Simulation summary

With HSE06 on r2SCAN geometries, we obtain for an O atom (bonded to 4 In; 2.98 Å from the defect) at interstitial H (charge -1; as a hydroxyl; nearest metals Zn at 2.5 Å, In at 2.6 Å, In at 2.6 Å, Ga at 2.6 Å and In at 2.9 Å) in amorphous In-Ga-Zn oxide (In:Ga:Zn = 3:1:1) (remark: such values missed their lab check; a learned potential made the glass; metals trap two of the electrons, and in HSE06 such forms are almost never as stable as charge +1; includes a lasting rearrangement of the glass) a ¹⁷O quadrupolar coupling constant C_Q of 2.07 MHz.

Calculations on an O atom (bonded to 2 In and 1 Zn; 3.21 Å from the defect) at an O vacancy (charge 0; the missing O was bonded to 4 Zn; nearest metals Zn at 1.5 Å, Zn at 1.6 Å, Zn at 1.7 Å, Zn at 2.9 Å and Zn at 3.2 Å) in a-In–Ga–Zn–O with cation ratio In:Ga:Zn = 5:1:6 with r²SCAN (remark: such values missed their lab check; a learned potential made the glass) yield a ¹⁷O quadrupolar coupling constant C_Q of 4.37 MHz and a η$_Q$ of 0.62.

Calculations on an O atom (bonded to 2 In and 1 Ga at 1.82 to 2.36 Å) in a-In–Ga–Zn–O with cation ratio In:Ga:Zn = 3:2:1 (pristine, quenched model 7) with HSE06 on r2SCAN geometries (remark: such values missed their lab check; a learned potential made the glass) yield a ¹⁷O quadrupolar coupling constant C_Q of 6.12 MHz.

Calculations on an O atom (bonded to 1 In and 2 Ga; 3.83 Å from the defect) at interstitial H (charge -1; as a hydroxyl; nearest metals In at 2.5 Å, Zn at 2.7 Å, Zn at 2.7 Å, In at 3.6 Å and Ga at 3.6 Å) in low-density a-InGaZnO$_4$ model with ρ = 4.75 g·cm⁻³ with LAK on r2SCAN geometries (remark: such values missed their lab check; a learned potential made the glass; metals trap two of the electrons, and in HSE06 such forms are almost never as stable as charge +1) yield a ¹⁷O quadrupolar coupling constant C_Q of -5.07 MHz.

With r²SCAN, we obtain for an O atom (bonded to 3 Ga; 3.15 Å from the defect) at an O vacancy (charge 0; the missing O was bonded to 2 In and 1 Ga; nearest metals In at 1.8 Å, Ga at 1.8 Å, In at 2.5 Å, Ga at 3.6 Å and Ga at 3.6 Å) in a-In-Ga-O (cation ratio In:Ga = 1:2) (remark: such values missed their lab check; a learned potential made the glass) a ¹⁷O quadrupolar coupling constant C_Q of 4.93 MHz and a η$_Q$ of 0.28.

Calculations on an O atom (bonded to 2 In and 2 Zn; 3.08 Å from the defect) at an O vacancy holding two H (charge +2; as one H on metal and a hydroxyl; the missing O was bonded to 3 In and 1 Zn; nearest metals In at 2.0 Å, Zn at 2.3 Å, In at 2.4 Å, In at 2.8 Å and Zn at 2.8 Å) in a-In–Ga–Zn–O with cation ratio In:Ga:Zn = 2:1:3 with LAK on r2SCAN geometries (remark: such values missed their lab check; a learned potential made the glass) yield a ¹⁷O quadrupolar coupling constant C_Q of -2.16 MHz.

With HSE06 on r2SCAN geometries, we obtain for an O atom (bonded to 1 In and 2 Ga; 3.61 Å from the defect) at interstitial H (charge -1; as a hydroxyl; nearest metals Ga at 2.5 Å, In at 2.6 Å, In at 2.7 Å, In at 3.0 Å and In at 3.2 Å) in amorphous In-Ga-Zn oxide (In:Ga:Zn = 2:3:1) (remark: such values missed their lab check; a learned potential made the glass; it may ionize in a larger cell; metals trap two of the electrons, and in HSE06 such forms are almost never as stable as charge +1) a ¹⁷O quadrupolar coupling constant C_Q of 5.90 MHz.

With LAK on r2SCAN geometries, we obtain for an O atom (bonded to 3 Ga; 3.93 Å from the defect) at interstitial H (charge -1; as a hydroxyl; nearest metals Ga at 2.3 Å, Ga at 2.3 Å, Ga at 2.4 Å, Ga at 2.5 Å and Ga at 2.9 Å) in amorphous Ga$_2$O$_3$ (remark: such values missed their lab check; a learned potential made the glass; metals trap two of the electrons; includes a lasting rearrangement of the glass) a ¹⁷O quadrupolar coupling constant C_Q of 5.43 MHz.

With r²SCAN, we obtain for an O atom (bonded to 1 In, 1 Ga and 2 Zn; 3.12 Å from the defect) at an O vacancy holding two H (charge +2; as one H on metal and a hydroxyl; the missing O was bonded to 2 In and 2 Zn; nearest metals Zn at 1.9 Å, In at 2.2 Å, In at 2.5 Å, Zn at 2.6 Å and Ga at 3.3 Å) in a-In–Ga–Zn–O with cation ratio In:Ga:Zn = 1:1:2 (remark: such values missed their lab check; a learned potential made the glass) a ¹⁷O quadrupolar coupling constant C_Q of -2.52 MHz and a η$_Q$ of 0.59.

With LAK on r2SCAN geometries, we obtain for an O atom (bonded to 2 Ga and 1 Zn; to 2 Ga and 2 Zn without the defect; 1.90 Å from the defect) at an O vacancy holding two H (charge +2; as one H on metal and a hydroxyl; the missing O was bonded to 1 In, 1 Ga and 1 Zn; nearest metals Ga at 2.1 Å, Zn at 2.2 Å, In at 2.7 Å, Ga at 2.8 Å and Zn at 3.1 Å) in a-In–Ga–Zn–O with cation ratio In:Ga:Zn = 1:4:1 (remark: such values missed their lab check; a learned potential made the glass) a ¹⁷O quadrupolar coupling constant C_Q of 4.34 MHz.

Calculations on an O atom (bonded to 2 In and 2 Ga; 2.80 Å from the defect) at interstitial H (charge +1; as a hydroxyl; nearest metals Ga at 2.5 Å, In at 2.6 Å, Ga at 2.6 Å, Ga at 2.7 Å and In at 2.8 Å) in a-In-Ga-O (cation ratio In:Ga = 1:5) with r²SCAN (remark: such values missed their lab check; a learned potential made the glass) yield a ¹⁷O quadrupolar coupling constant C_Q of -2.58 MHz and a η$_Q$ of 0.41.

Calculations on an O atom (bonded to 2 Ga and 1 Zn at 1.81 to 1.95 Å) in a-Ga-Zn-O (cation ratio Ga:Zn = 2:1) (pristine, quenched model 4) with HSE06 on r2SCAN geometries (remark: such values missed their lab check; a learned potential made the glass) yield a ¹⁷O quadrupolar coupling constant C_Q of 6.55 MHz.

With HSE06 on r2SCAN geometries, we obtain for an O atom (bonded to 1 Ga and 3 Zn; 3.21 Å from the defect) at an O vacancy holding one H (charge -1; as H on metal; the missing O was bonded to 1 In, 1 Ga and 2 Zn; nearest metals Zn at 1.9 Å, Zn at 2.0 Å, Ga at 2.0 Å, In at 2.2 Å and Zn at 2.8 Å) in a-In–Ga–Zn–O with cation ratio In:Ga:Zn = 1:3:6 (remark: such values missed their lab check; a learned potential made the glass; it may ionize in a larger cell; metals trap two of the electrons, and in HSE06 such forms are almost never as stable as charge +1) a ¹⁷O quadrupolar coupling constant C_Q of -2.92 MHz.

With r²SCAN, we obtain for an O atom (bonded to 2 Ga and 1 Zn; 2.92 Å from the defect) at an O vacancy holding one H (charge -1; as H on metal; the missing O was bonded to 3 Ga; nearest metals Ga at 1.9 Å, Ga at 2.0 Å, Ga at 2.5 Å, Ga at 2.9 Å and Zn at 3.0 Å) in a-Ga-Zn-O (cation ratio Ga:Zn = 5:1) (remark: such values missed their lab check; a learned potential made the glass; metals trap two of the electrons; includes a lasting rearrangement of the glass) a ¹⁷O quadrupolar coupling constant C_Q of 3.05 MHz and a η$_Q$ of 0.68.

With HSE06 on r2SCAN geometries, we obtain for an O atom (bonded to 2 In and 2 Ga at 1.88 to 2.38 Å) in amorphous In-Ga oxide (In:Ga = 3:1) (defect-free, quenched sample 7) (remark: such values missed their lab check; a learned potential made the glass) a ¹⁷O quadrupolar coupling constant C_Q of 1.80 MHz.

Calculations on an O atom (bonded to 4 In; to 3 In without the defect; 3.98 Å from the defect) at an O vacancy holding one H (charge -1; as H on metal; the missing O was bonded to 3 In and 1 Zn; nearest metals In at 1.6 Å, In at 2.0 Å, Zn at 2.1 Å, In at 2.7 Å and In at 3.4 Å) in a-In–Ga–Zn–O with cation ratio In:Ga:Zn = 5:1:3 with HSE06 on r2SCAN geometries (remark: such values missed their lab check; a learned potential made the glass; it may ionize in a larger cell; metals trap two of the electrons, and in HSE06 such forms are almost never as stable as charge +1) yield a ¹⁷O quadrupolar coupling constant C_Q of 3.66 MHz.

With LAK on r2SCAN geometries, we obtain for an O atom (bonded to 2 In and 1 Ga; 2.05 Å from the defect) at an O vacancy (charge +2; the missing O was bonded to 2 In and 2 Ga; nearest metals Ga at 2.0 Å, Ga at 2.1 Å, In at 2.4 Å, In at 2.5 Å and Ga at 3.2 Å) in amorphous In-Ga oxide (In:Ga = 1:1) (remark: such values missed their lab check; a learned potential made the glass) a ¹⁷O quadrupolar coupling constant C_Q of 5.88 MHz.

With HSE06 on r2SCAN geometries, we obtain for an O atom (bonded to 3 In at 2.12 to 2.21 Å) in amorphous In$_2$O$_3$ (pristine, quenched model 5) (remark: such values missed their lab check; a learned potential made the glass) a ¹⁷O quadrupolar coupling constant C_Q of -3.14 MHz.

Calculations on an O atom (bonded to 1 Ga and 3 Zn; 3.86 Å from the defect) at an O vacancy holding two H (charge 0; as two H on metals; the missing O was bonded to 1 Ga and 3 Zn; nearest metals Zn at 1.6 Å, Ga at 2.0 Å, Zn at 2.2 Å, Zn at 2.3 Å and Ga at 3.3 Å) in a-Ga-Zn-O (cation ratio Ga:Zn = 1:5) with r²SCAN (remark: such values missed their lab check; a learned potential made the glass; the sign means little, as η is near 1) yield a ¹⁷O quadrupolar coupling constant C_Q of -2.58 MHz and a η$_Q$ of 0.91.

Calculations on an O atom (bonded to 4 In; 2.66 Å from the defect) (the higher in coupling of 2 such) at an O vacancy with one H 3.1 Å away (charge -1; as H on metal; the missing O was bonded to 4 In; the metals nearest to the vacant site are In at 1.7 Å, In at 1.9 Å, In at 2.2 Å, In at 3.1 Å and In at 3.7 Å) in a-In–Ga–Zn–O with cation ratio In:Ga:Zn = 10:1:1 with HSE06 on r2SCAN geometries (remark: such values missed their lab check; a learned potential made the glass; it may ionize in a larger cell; metals trap two of the electrons, and in HSE06 such forms are almost never as stable as charge +1) yield a ¹⁷O quadrupolar coupling constant C_Q of 2.74 MHz.

Calculations on an O atom (bonded to 3 Ga at 1.79 to 1.94 Å) in a-In-Ga-O (cation ratio In:Ga = 2:1) (pristine, quenched model 7) with HSE06 on r2SCAN geometries (remark: such values missed their lab check; a learned potential made the glass) yield a ¹⁷O quadrupolar coupling constant C_Q of 5.59 MHz.

With HSE06 on r2SCAN geometries, we obtain for an O atom (bonded to 3 In at 2.07 to 2.18 Å) in a-In-Zn-O (cation ratio In:Zn = 2:1) (pristine, quenched model 6) (remark: such values missed their lab check; a learned potential made the glass) a ¹⁷O quadrupolar coupling constant C_Q of 1.79 MHz.

Calculations on an O atom (bonded to 3 In and 1 Ga; 3.70 Å from the defect) at interstitial H (charge +1; as a hydroxyl; nearest metals In at 2.4 Å, In at 2.6 Å, In at 2.7 Å, Ga at 2.8 Å and Ga at 2.8 Å) in a-In–Ga–Zn–O with cation ratio In:Ga:Zn = 4:1:1 with r²SCAN (remark: such values missed their lab check; a learned potential made the glass; includes a lasting rearrangement of the glass) yield a ¹⁷O quadrupolar coupling constant C_Q of 2.95 MHz and a η$_Q$ of 0.78.

With r²SCAN, we obtain for an O atom (bonded to 3 In; 3.47 Å from the defect) at an O vacancy with one H 2.6 Å away (charge -1; as H on metal; the missing O was bonded to 2 In and 2 Zn; the metals nearest to the vacant site are Zn at 1.6 Å, In at 1.9 Å, In at 2.1 Å, Zn at 2.5 Å and Zn at 3.5 Å) in amorphous In-Ga-Zn oxide (In:Ga:Zn = 2:1:1) (remark: such values missed their lab check; a learned potential made the glass; metals trap two of the electrons, and in HSE06 such forms are almost never as stable as charge +1) a ¹⁷O quadrupolar coupling constant C_Q of 4.34 MHz and a η$_Q$ of 0.30.